First-principles data

With r2SCAN+rVV10, we obtain for TeSe2 in R-3m a K/G of 2.01, a speed of sound (longitudinal) of 2.97 km/s, a S-wave velocity VS of 1.63 km/s, an average acoustic velocity of 1.81 km/s, a TD of 178 K and a minimum lattice thermal conductivity κ_min of 0.38 W/(m K).
Calculations on La2Sc3Sn4 in P21/c with r²SCAN yield a La-5d N(EF) per eV per La atom of 0.65, a La-4f N(EF) per eV per La atom of 0.077, a Sc-3d N(EF) per eV per Sc atom of 0.83, a Sn-5s N(EF) per eV per Sn atom of 0.015 and a Sn-5p N(EF) per eV per Sn atom of 0.27.
With r²SCAN, we obtain for Cr2Zr2Ge2C in C2/m a Zr-4d N(EF) per eV per Zr atom of 0.83, a Cr-3d N(EF) per eV per Cr atom of 0.95, a Ge-4s N(EF) per eV per Ge atom of 0.022, a Ge-4p N(EF) per eV per Ge atom of 0.17 and a C-2p N(EF) per eV per C atom of 0.076.
With r²SCAN, we obtain for LiMgPd2In2 in P-3m1 a V/N of 17.0 Å^3/atom.
With r²SCAN, we obtain for LuRu3O9 in P21/m an effective mass of electrons along the crystallographic b axis of 1.2 m₀, an effective electron mass at 2° to the a direction of 1.3 m₀ and an electron effective mass in a direction tilted 2 degrees from the perpendicular to the ab plane of 3.2 m₀.
With r²SCAN, we obtain for AlZrSi in Cmcm an absolute value of the nuclear quadrupole coupling constant of aluminum of 4.98 MHz, a highest Al NQR frequency of 1.49 MHz, a Si-site Vzz of -1.89 ×10²¹ V/m² and a (Vxx − Vyy)/Vzz at the Si site of 0.08.
Calculations on SnHf3CN in P-3m1 with r²SCAN yield a Hf 5d orbital occupancy per atom of 2.8, a centroid of the occupied Hf 5d PDOS (EF = 0) of -3.56 eV, a Sn 5s orbital occupancy per atom of 1.4, a centroid of the occupied Sn 5s PDOS (EF = 0) of -8.07 eV, a Sn 5p orbital occupancy per atom of 2.7 and a centroid of the occupied Sn 5p PDOS (EF = 0) of -3.72 eV.
Calculations on FeGdRbO3 in P21/m with r2SCAN+U yield a Rb 4p orbital occupancy per atom of 6.0, a normalized first moment of the occupied Rb 4p projected density of states about the VBM of -11.40 eV, a Gd 5d orbital occupancy per atom of 1.3, a normalized first moment of the occupied Gd 5d projected density of states about the VBM of -3.78 eV, a Gd 4f orbital occupancy per atom of 7.1 and a normalized first moment of the occupied Gd 4f projected density of states about the VBM of -3.71 eV.
With r²SCAN, we obtain for SnTaMg in P4/nmm an average Bader volume per Mg atom of 6.5 Å³, an average Bader volume per Ta atom of 20.9 Å³ and an average Bader volume per Sn atom of 35.6 Å³.
Calculations on NpCaCsBr6 in P-31c with r2SCAN+rVV10 yield an energy separation to the next valence band of the same spin of 0.00 eV and an energy distance to the opposite-spin VBM of 2.22 eV.
Calculations on RbTcHCl6 in P1 with r2SCAN+rVV10 yield an electron DOS mass mde of 10 m₀, a conduction band effective density of states Nc at room temperature of 8.2e+20 cm^-3, a gap to the next-higher conduction band in the same spin channel of 0.07 eV, a valence-band hole effective mass of 5.5 m₀, a hole density-of-states effective mass of 5.1 m₀ and a valence band effective density of states Nv at room temperature of 2.9e+20 cm^-3.
Calculations on Zr2Na5F13 in C2/m with r²SCAN yield a splitting of the top two valence bands of 0.00 eV.